Simulation summary

Ca$_{4}$SbAsO (space group No. 107), mobile electrons | HSE06 + SOC | highest power factor over relaxation time (with a coefficient of at least 100 microvolt per K, 600 K): 7.3 ×10¹⁰ W/(m K² s) | highest power factor over relaxation time (with a coefficient of at least 100 microvolt per K, 900 K): 16 ×10¹⁰ W/(m K² s)